DFT results

crystal, symmetry, system, theory, remark, result
amorphous oxide with a metal composition of In:Ga:Zn = 1:3:2, -, "O atom (bonded to 3 Ga; 3.60 Å from the defect) at interstitial H (charge +1; as a hydroxyl; nearest metals Zn at 2.4 Å, In at 2.5 Å, In at 2.8 Å, Ga at 2.9 Å and Zn at 2.9 Å)", HSE06 on r²SCAN geometries, such values missed their lab check; a learned potential made the glass, ¹⁷O QCC (C_Q) 4.47 MHz
the aqueous equilibrium [VO(C6H5O2)(OH)(H2O)2]⁺ ⇌ [VO(C6H5O2)(OH)2] + H2O + H⁺, -, "ligand, in any protonation state: catecholate", ωB97M-V/SMD//B3LYP-D4 with no outer waters and a literature proton hydration energy, this method missed its lab check; the method's mean absolute error on like measurements is 4.1 log units, "dissociation constant (pKa, 25 °C) -8.2; ΔG°_rxn(25 °C) -46.9 kJ/mol"
Hf-Al compound Hf2Al, No. 140, cell and coordinates from the r²SCAN meta-GGA, HSE06 + Boltzmann transport with a constant mean free path, the same calculation in r2SCAN missed its lab check; so anisotropic that a polycrystal's value can lie far from the mean, "normal Hall coefficient at 295 K (low field along a, negative for n-type conduction) 0.223 ×10⁻¹⁰ m³/C; RH (ordinary, B → 0, B ∥ c, T = 295 K, negative if electron-like) 7.03 ×10⁻¹⁰ m³/C; direction-averaged ordinary low-field Hall coefficient RH at 295 K (negative for electrons) 2.49 ×10⁻¹⁰ m³/C"
amorphous In-Zn oxide (In:Zn = 1:1), -, "O atom (bonded to 3 In and 1 Zn; 3.84 Å from the defect) at an O vacancy holding one H (charge +1; as H on metal; the missing O was bonded to 4 In; nearest metals In at 2.1 Å, In at 2.2 Å, In at 2.8 Å, Zn at 3.2 Å and In at 3.2 Å)", LAK on r²SCAN geometries, such values missed their lab check; a learned potential made the glass; includes a lasting rearrangement of the glass, ¹⁷O QCC (C_Q) -2.95 MHz
"dissociative (e,2e) reaction of gas-phase C6F12O leading to neutral CF3CF2C(O)C(CF3)2 and the F⁺ ion", -, parent molecule: perfluoro(2-methyl-3-pentanone), ωB97M-V//ωB97X-D3(BJ), -, 0 K thermochemical threshold energy 21.87 eV
MoO2Br2 on the (110) surface of molybdenum precovered with 23.2 boron atoms per nm², -, surface cell area 1.12 nm², optB88-vdW//rev-vdW-DF2, the same calculation in rev-vdW-DF2 missed its lab check on clean surfaces; it may split as it lands; it binds differently on the clean surface, adsorption energy relative to that on the clean surface (positive = destabilized) 4.72 eV
single silver adatom on the silicon (100)-(2×1) surface with one hydrogen atom bonded to every dimer atom, -, -, transition-state theory on HSE06//r²SCAN+rVV10 with r²SCAN+rVV10's prefactor, "the same calculation in r2SCAN+rVV10 missed its lab check on barriers; it lies within the top layers, so is no ordinary adatom", "k_hop,2 per path, second-easiest direction (T = 25 °C) 9000 s⁻¹; k_hop,2 per path, second-easiest direction (T = 100 °C) 400000 s⁻¹; k_hop,2 per path, second-easiest direction (T = 250 °C) 3.1e+07 s⁻¹; k_hop,2 per path, second-easiest direction (T = 400 °C) 3.4e+08 s⁻¹"
the aqueous oxidation of the Si-Si bond of SiH2(SiH3)-SiH3 (a cluster model of silicon) by H2O2 with NH3, -, "3 further explicit waters, etchant at 1 mol/L, its parts already together, an alternative to the lowest path found, one-step oxidation", DLPNO-CCSD(T)/CBS//B3LYP-D4 plus ωB97M-V/SMD solvation, this method missed its lab check, Gibbs free energy barrier at 25 °C (largest rise from the reactants or any preceding minimum) 83.2 kJ/mol
clean (100) surface of TiN, -, "reaction RuCp2 → C10H9Ru* + H* (by C-H scission, with the H going to the surface's N; RuCp2 = bis(cyclopentadienyl)ruthenium) at a full inhibitor layer of 3-hexyne (bound by hexyne → C6H9* + ½ H2; 2.8 per nm²), less one molecule per cell,, 10 Pa gas pressure, 1.78 nm² cell", transition-state theory on r²SCAN+rVV10, not checked against measurements; with estimated vibrations, "log10 of the pre-exponential factor for the reaction from the adsorbed state in s⁻¹ at 250 °C 12.8; log10 k_fwd (k_fwd in s⁻¹, adsorbed reactant) at 250 °C 0.9"
the gas-phase dissociative ionization e⁻ + IrClBr3 → IrClBr2⁺ + Br + 2 e⁻, -, -, B2GP-PLYP-D3(BJ)//ωB97X-D3(BJ), not checked against measurements; a ground state's spin is unsure, 0 K thermochemical threshold energy 11.04 eV
amorphous phase of Y2O3, -, "reaction Y-O + HF → Y-F + H-O of one molecule with one Y-O bond, at one 2.19 Å bond picked as typical, with the attacked Y bonded to 6 O, and the leaving O to 4 Y at angles of 107°, 110° and 133° to the bond, in the product", r²SCAN+rVV10, a learned potential made the glass; other bonds change too; the molecule falls apart with no barrier; the attacked bond doesn't fully break, Y–O distance for the scissile bond (attacked to departing atom) 2.32 Å; separation between the Y under attack and the incoming molecule's F 2.30 Å; r(F_mol···H_transferred) 3.23 Å; internuclear distance r from the migrating H to the leaving-group O 1.02 Å
a shorted capacitor of tetragonal (P4mm) PbTiO3 (001) between SrO-ended SrRuO3(001) electrodes, -, "17 cation planes thick, ending in TiO2, cubic perovskite SrRuO3 strained to fit the film, abrupt single-domain model, with Sn in place of all the outermost cations at its top interface, at the bottom electrode", PBEsol on r²SCAN+rVV10 geometries, "the same calculation in r2SCAN+rVV10 missed its lab check; sensitive to spin; a band edge is near the Fermi level in r2SCAN+rVV10, so carriers may spill into the film; carriers spilled into the film in r2SCAN+rVV10, so barriers and fields reflect a pinned band edge, not the interface; includes any change in the interface's bonding", change in electron barrier height on polarisation reversal (pointing away from the electrode minus towards it) 1.23 eV
dissociation of ZrClI⁻ into ZrCl⁻ and I in the gas phase, -, -, ωB97M-V//ωB97X-D3(BJ), not checked against measurements; a ground state's spin is unsure, dissociation energy at 0 K 4.34 eV
(101) surface of α-cristobalite SiO2 with 4.9 Q³ silanols per nm², -, "reaction O-SiH2(NEt2)* + NH2 → O-SiH(NEt2)* + NH3 (hydrogen abstraction by a radical; following O-H* + SiH2(NEt2)2 → O-SiH2(NEt2)* + HNEt2; the grafted Si is bonded to one O of the surface), 1.63 nm² supercell", transition-state theory on HSE06-D3(BJ)//r²SCAN+rVV10 with a ωB97M-V cluster correction, not checked against measurements; depends by tenths of an eV on whether the radical is hydrogen-bonded; depends on whether the radical takes a hydrogen bond, base-10 logarithm of the forward reaction rate (s⁻¹ per vacant site) for the gaseous reactant at 1 Torr and 100 °C 3.3; base-10 logarithm of the forward reaction rate (s⁻¹ per vacant site) for the gaseous reactant at 1 Torr and 200 °C 3.0; base-10 logarithm of the forward reaction rate (s⁻¹ per vacant site) for the gaseous reactant at 1 Torr and 300 °C 2.9; base-10 logarithm of the forward reaction rate (s⁻¹ per vacant site) for the gaseous reactant at 1 Torr and 400 °C 2.8; log10(k/s⁻¹) from the adsorbed state at 100 °C 9.1; log10(k/s⁻¹) from the adsorbed state at 200 °C 9.7
formation of the SiFClBr⁺/I⁻ ion pair in electron collisions with free SiFClBrI molecules, -, -, r²SCAN-D4//ωB97X-D3(BJ), not checked against measurements, 0 K thermochemical threshold energy 8.18 eV
gaseous TiMe, -, name: methyltitanium, ωB97M-V//ωB97X-D3(BJ), "the doublet is spin-contaminated, so the true gap may differ much", ΔEel(quartet → doublet) 0.21 eV